Computed values

interstitial C near the interface of SiO2 on the polar faces of 4H-SiC, 0.6 Å into the amorphous SiO2 from interface 2, the C face, (000-1), of 4H-SiC against SiO2, bonded to 1 C + 2 O at charge +2, bonded to 1 C + 1 H + 1 O + 1 Si at charge -2 | DFT (r2SCAN) (remark: one site in one model; one charge is only metastable; includes a wider rearrangement of the stack; the defect moves or rebonds away from this site; the same calculation in HSE06 missed its lab check) | (-1/-2) charge transition level above the VBM of 4H-SiC 3.29 eV